Q: What does DFT (PBEsol) give for BaSnTi2O6 (space group P4/mmm, #123)?
A: The volume per atom is 12 Å³/atom.

Task: estimate the DFT (PBEsol) result for ZrTi2TaSi4 (space group Pmmm) (at 16 GPa).
Answer: volume per atom 14 Å³/atom